formula; symmetry; case; functional; remark; average electron effective mass [m_e]
LiLuRhSb; F-43m; -; r2SCAN meta-GGA; -; 0.32
InScCl6; C2, #5; -; DFT-LDA; doubtful; 1.14
CsRbK2Sr4Bi4; I4mm, #107; ε_biax = +0.8% in the (001) plane; r2SCAN meta-GGA; -; 0.19
TiCl2; Fmm2, #42; ε_biax = -0.5% in the (010) plane; r²SCAN+D3(BJ); doubtful; 1.12
CaIn2BaCl6; R3, #146; -; AM05; -; 0.99
Na5BiO5; C2/m; -; DFT (PBEsol); -; 0.37
Ba2Zn2PSbO; Cm, #8; using the Ba2Zn2PAsO cell parameters; DFT (PBEsol); doubtful: the gap is so narrow that the bands may be inverted; 0.20
AsS2; C2/m, #12; -; HSE06+D3; -; 0.56
Ca2Al2S5; P-3m1, #164; -; HLE16; -; 0.40
LaInOSe2; P4/nmm; -; r2SCAN meta-GGA; -; 1.11
BeCuGaTe3; Cc; -; r2SCAN meta-GGA; -; 0.28
TlVF8; Amm2, #38; ε_[001] = -1%, uniaxial; rSCAN; -; 0.59
Ag2SnCl6; R-3; -; mTASK; -; 1.45
Pb3Sb2O8; C2/m, #12; ε_biax = +1.5% in the (001) plane; DFT-LDA; -; 0.36
La2O3; Pnma, #62; +1% equibiaxial strain in (100), other strain components zero; DFT (PBEsol); -; 0.82
Mg2Pb5S5Se2; Cm, #8; ε_[010] = -2%, uniaxial; DFT (PBEsol); doubtful: the gap is so narrow that the bands may be inverted; 0.23
V2MoO8; Cmm2; -; WC; -; 0.95
C6H17SbN2O5; P-1, #2; -; r²SCAN+D3(BJ); -; 1.19
Ga2Al4P3As3; P3m1; -; r2SCAN meta-GGA; -; 0.30
C2H8ClN5O; P-1, #2; -; DFT-LDA; doubtful; 5.85
SrTaNO2; Pmc21; -2% uniaxial strain along [010]; r2SCAN meta-GGA; -; 0.62
TlPbSbBr6; P312, #149; -; DFT (PBEsol); doubtful; 0.52
YLu2NbO7; Cmcm, #63; using the LaLu2NbO7 cell parameters; DFT (PBEsol); doubtful; 1.63
YAlB2O6; R-3; -; TASK; -; 1.54
CuAgSb2Se4; Pmn21; -; r2SCAN meta-GGA; -; 0.27
Mg3Zn3S5Se; P1, #1; -; DFT (PBEsol); -; 0.20
InGa4Al2Sb7; R3m, #160; -; r2SCAN meta-GGA; doubtful: the gap is so narrow that the bands may be inverted; 0.03
InBiSe2; R3m, #160; ε_[1-100] = +1%, uniaxial; HSE06 hybrid DFT; -; 0.24
In3Y4BN8; P3m1, #156; pressure: 2.5 GPa; r2SCAN meta-GGA; -; 0.13
C7H7ClO4; P-1, #2; pressure: 2 GPa; rVV10; doubtful: two programs disagree under rVV10; 6.30
InAl4As4Sb; R3m; +0.5% biaxial strain in the (0001) plane; r2SCAN meta-GGA; -; 0.11
Zn2Ga3AlO8; R-3m; -; DFT-LDA; -; 0.27